Formula; Space group; System; Theory; Remark; Result
H3O⁺-assisted cleavage of the Si-Si bond in the silicon model cluster SiH(OH)2-SiH3 by HF in water; -; 3 more waters included explicitly, 1 mol dm⁻³ etchant with its components already associated, proceeds associatively; DLPNO-CCSD(T)/CBS//B3LYP-D4 plus ωB97M-V/SMD solvation; "this method missed its lab check; the change with temperature is unreliable"; log10(k_Eyring/s⁻¹) per bond at 80 °C with 1 mol/L pre-associated etchant -4.4
Si substituted for one N atom 4.3 Å below the TiN(100) surface; -; -; BEEF-vdW on rescaled rev-vdW-DF2 geometries; "the same calculation in rev-vdW-DF2 missed its lab check on pure metals; run without spin, though it may be magnetic"; replacement energy of N by Si, with solid Si as the Si source and gaseous NH3 minus 3/2 H2 as the N reservoir 5.62 eV
the gas-phase dissociative electron attachment e⁻ + SiMe3(NEtMe) → SiMe3⁻ + NEtMe; -; -; CCSD(T)//ωB97X-D3(BJ); not checked against measurements; thermochemical threshold Eth(0 K) 3.18 eV
amorphous SiOₓ with x = 1.75 (modelled as Si40O70); -; reaction Si-O + HBr → Si-Br + H-O of one molecule with one Si-O bond, at one 1.62 Å bond picked as typical, with the attacked Si bonded to 4 O, and the leaving O to 2 Si at an angle of 127° to the bond, at the transition state; r2SCAN+rVV10; "the glass is a bond-switching model; the attacked bond doesn't fully break"; "Bader effective charge of the Si being attacked 3.15 e; leaving O Bader charge -1.54 e; net atomic charge of the molecule's Br from Bader analysis -0.63 e; Bader charge on the transferred H atom 0.64 e"
isolated Al adatom at an Cu-alloyed A-type step edge on Al(111) (Cu in alternate edge sites); -; -; transition-state theory on r2SCAN+rVV10; "this method missed its lab check on barriers; the added element's arrangement is assumed; the prefactor is assumed, and may be tenfold off; only a scale, as the barrier is under 3 kT"; "per-path rate constant for interlayer hopping down the step at 25 °C 3.2e+12 s⁻¹; per-path rate constant for interlayer hopping down the step at 100 °C 3.2e+12 s⁻¹; per-path rate constant for interlayer hopping down the step at 250 °C 3.2e+12 s⁻¹; per-path rate constant for interlayer hopping down the step at 400 °C 3.2e+12 s⁻¹"
InGaZnO4 in the amorphous phase; -; "Ga atom (bonded to 4 O; 2.59 Å from the defect) at an O vacancy holding one H (charge -1; as H on metal; the missing O was bonded to 1 In, 1 Ga and 1 Zn; nearest metals Zn at 1.7 Å, In at 1.9 Å, Ga at 2.3 Å, Ga at 2.6 Å and Ga at 3.1 Å)"; DFT-r2SCAN; "not checked against measurements; a learned potential made the glass; it may ionize in a larger cell; metals trap two of the electrons, and in HSE06 such forms are almost never as stable as charge +1; without the cell's charged background, about 0.2 eV higher per unit of positive charge; with the core hole its sign may differ"; "ΔEB(Ga 1s, initial state) with respect to the pristine-film Ga average -0.26 eV; initial-state chemical shift of the Ga 1s XPS binding energy from the same atom's defect-free value -0.22 eV"
reaction Ni(CH2CHCH2)(Cp)* → Ni(cyclo[CCHCHCHCH])(CH2CHCH2)* + H* on Ni/Si-terminated NiSi(111) precovered with 3.5 CH3 per nm²; -; periodic surface cell of 1.16 square nanometres; rev-vdW-DF2; "this method missed its lab check on clean surfaces' barriers; the layer rearranges into a higher form than its reference, and a lower one may exist; the barrier may be far too high, as the path may not begin at the reactant's lowest pose"; transition-state energy relative to the adsorbed reactant 1.17 eV
aminated m-HfO2(001) surface with bridging NH2 and bridging OH coverages of 3.8 and 3.8 nm⁻², respectively; -; F atom (bonded to B) of intact adsorbed BF3, surface concentration Γ = 0.95 nm⁻²; r2SCAN ΔSCF on r2SCAN+rVV10 geometries; "not checked against measurements; the surface is metastable, as it has a lower form"; "F 1s binding energy shift relative to F bonded to B in gas-phase BF3 -4.34 eV; initial-state term of ΔEB(F 1s) relative to F attached to B in BF3 gas -2.66 eV; final-state component ΔE_final of the F 1s shift from F bonded to B in BF3 gas -1.68 eV"
osmium; P63/mmc, #194; diffusion of interstitial C; PBEsol on rescaled r2SCAN geometries; the same calculation in r2SCAN missed its lab check on diffusivities; "3D migration energy barrier Em without zero-point correction 1.76 eV; 3D diffusion barrier with r2SCAN zero-point correction 1.75 eV"
Si3N4 on polar-face Al0.25Ga0.75N; -; "Al atom (bonded to 1 H at 1.76 Å and 4 N at 1.93 to 1.98 Å; bonded to the added H; 5.8 Å into the Al0.25Ga0.75N from the interface at the metal face (0001) of Al0.25Ga0.75N) at interstitial H (charge -1; 5.1 Å into the Al0.25Ga0.75N from the interface at the metal face (0001) of Al0.25Ga0.75N) in a stack"; PBEsol ΔSCF on HSE06 geometries; "atoms' shifts narrowly missed their lab check; one small model of the interface; the frozen core made Al's shifts 12% off in test molecules"; "Al 2p BE shift (reference: mean line position inside defect-free Al0.25Ga0.75N) -0.65 eV; aluminum 2p chemical shift excluding final-state screening, referred to the average photoemission line inside the Al0.25Ga0.75N without the defect -0.53 eV; final-state shift ΔE_fin(Al 2p) relative to the defect-free Al0.25Ga0.75N interior mean -0.12 eV"
HZO; P21, #4; Au substitutional on Hf, chemically ordered alloy; DD-RSH-CAM; -; "highest stable defect charge state 1 e; minimum stable charge q_min -3 e"
amorphous Ga-Zn oxide (Ga:Zn = 5:1); -; Ga atom (bonded to 4 O at 1.81 to 1.92 Å), defect-free, quenched sample 3; HSE06 on r2SCAN geometries; "such values missed their lab check; a learned potential made the glass"; ⁷¹Ga quadrupole coupling constant (C_Q) 21.2 MHz
RuAl(110) with a terrace Br coverage of 1.0 nm⁻²; -; etch step *Ru + *Br → RuBr(g) (the Ru is an adatom, and takes Br from the terrace), in-plane supercell area: 1.00 nm2; r2SCAN+rVV10; "r2SCAN+rVV10's magnetism here may be an artefact; the open-shell product is less sure"; zero-point correction to the reaction energy to the separated products -0.03 eV
inward diffusion of F at the Rh(100) surface; -; the most weakly bound atom of an adsorbed layer of 10.4 F atoms/nm² (6 per cell), with the others left on the surface, from its most stable site on the surface to that up to 2.15 Å deep; rev-vdW-DF2 + harmonic transition-state theory; "not checked against measurements; rough, as the saddle is mainly a motion of other atoms; the saddle leads to a state with another adatom moved"; "log₁₀ k (T = 200 °C, k in s⁻¹) -16.6; log₁₀ k (T = 300 °C, k in s⁻¹) -11.5; log₁₀ k (T = 400 °C, k in s⁻¹) -8.0"
pristine GaN(10-10); -; Si atom (bonded to 2 H and 2 I) of intact adsorbed SiH2I2, surface concentration Γ = 1.01 nm⁻²; r2SCAN+rVV10; at best metastable, as a reacted form is lower; "shortest Si-H bond distance 1.47 Å; longest Si-H bond distance 1.48 Å; bond distance R(Si–I) 2.46 Å; perpendicular height above the outermost heavy atom of the adsorbate-free substrate 3.2 Å"
acetic-acid-mediated cleavage of the Si-N bond of SiF3-N(SiH3)2 in water (cluster model of silicon nitride); -; explicit solvation by 3 further H2O, 1 mol dm⁻³ etchant, by an associative mechanism; ωB97M-V/SMD//B3LYP-D4; "this method missed its lab check; the change with temperature is unreliable; another of the molecules may react from a side branch more easily; ωB97M-V's Si-N barriers are far below those from measured etch rates"; "free energy of activation ΔG_act (80 °C, max. rise from reactants or any prior minimum) 59.3 kJ/mol; base-10 logarithm of the per-bond Eyring rate in s⁻¹ at 80 °C and an etchant concentration of 1 mol L⁻¹ 4.1"
the reaction Ti(CH3CH(CH3)O)4(g) + 2 SiHCl3(g) → TiSi2(s) + 4 CH3C(CH3)O(g) + 6 HCl(g); -; -; optB88-vdW//rev-vdW-DF2; this method missed its lab check, putting depositions too far uphill; "electronic energy of reaction 10.75 eV; ΔG_rxn (200 °C, each gas at 1 bar) 4.96 eV; ΔG_rxn (300 °C, each gas at 1 bar) 3.91 eV; ΔG_rxn (400 °C, each gas at 1 bar) 2.86 eV"
isolated Co(ads) at step B (triangular microfacet) of Ti(0001); -; -; transition-state theory on PBEsol; the same calculation in r2SCAN+rVV10 missed its lab check on barriers; "per-path rate constant for interlayer hopping down the step at 25 °C 2.5e-10 s⁻¹; per-path rate constant for interlayer hopping down the step at 100 °C 6.6e-06 s⁻¹; per-path rate constant for interlayer hopping down the step at 250 °C 0.72 s⁻¹; per-path rate constant for interlayer hopping down the step at 400 °C 450 s⁻¹"
amorphous In-Ga-Zn oxide (In:Ga:Zn = 1:4:1); -; metal with a share of the trapped electrons at an O vacancy (charge 0); LAK on r2SCAN geometries; "such values missed their lab check, which had only other elements; a learned potential made the glass; some sites may ionize in a larger cell; some sites include a lasting rearrangement of the glass"; "mean magnitude of the ¹¹⁵In quadrupolar coupling constant C_Q over 10 sites where that atom is In 268 MHz; smallest ¹¹⁵In NMR quadrupolar coupling magnitude C_Q among 10 sites where the atom in question is indium 102 MHz; maximum magnitude of the ¹¹⁵In quadrupolar coupling constant C_Q over 10 In sites 489 MHz; 1σ width of the distribution of indium-115 quadrupolar coupling (C_Q) magnitudes over 10 In sites 128 MHz"
amorphous In-Ga-Zn oxide (In:Ga:Zn = 1:1:2); -; "Ga atom (with a share of the trapped electrons; neighbours O at 1.87, 1.93 and 2.00 Å; nearest metal In at 2.74 Å; 2.22 Å from the defect) at an O vacancy holding one H (charge -1; as H on metal; the missing O was bonded to 1 In, 1 Ga and 2 Zn; nearest metals In at 2.0 Å, Zn at 2.0 Å, Zn at 2.1 Å, Ga at 2.2 Å and Zn at 3.4 Å)"; DFT-r2SCAN; "not checked against measurements; a learned potential made the glass; metals trap two of the electrons, and in HSE06 such forms are almost never as stable as charge +1; without the cell's charged background, about 0.2 eV higher per unit of positive charge; with the core hole its sign may differ"; "ΔEB(Ga 1s, initial state) with respect to the pristine-film Ga average 0.46 eV; initial-state chemical shift of the Ga 1s XPS binding energy from the same atom's defect-free value 0.04 eV"
unsupported ultrathin film of rutile-phase SnO2 (P42/mnm) consisting of 6 cation planes parallel to (110); -; N-doped on O sites in a 2×1 cell, 2 N and 1 O vacancy per 43 Å² cell, bare, dopants in the second cation layer; r2SCAN+rVV10; this method missed its lab check; segregation energy E_seg relative to the slab center (negative = favorable) -0.157 eV per N
the aqueous half-reaction [GeCl3(OH)2]⁻ + 2 H⁺ + 2 e⁻ ⇌ [GeCl3]⁻ + 2 H2O; -; -; LC-ωPBE-D3(BJ)/SMD//B3LYP-D4 with no outer waters; "the same calculation in ωB97M-V/SMD missed its lab check; the method's mean absolute error on like measurements is 0.44 V"; standard reduction potential on the SHE scale 0.01 V
rutile GeO2; P42/mnm; C on O's site, charge -1, 1 unpaired electron; DFT-PBEsol; -; "minimum principal value of the onsite force-constant tensor Φii of the carbon atom 6.3 eV/Å²; on-site force constant of C along the intermediate principal axis 26.6 eV/Å²; on-site spring constant k_max of carbon in the direction of greatest stiffness 40.3 eV/Å²"
gallium zinc oxide (amorphous, 2 Ga per 1 Zn); -; Ga atom (bonded to 5 O at 1.87 to 2.03 Å), quenched structure 7, no defects; DFT-r2SCAN; "such values missed their lab check; a learned potential made the glass"; "⁷¹Ga quadrupole coupling constant (C_Q) 28.0 MHz; EFG asymmetry parameter η 0.73"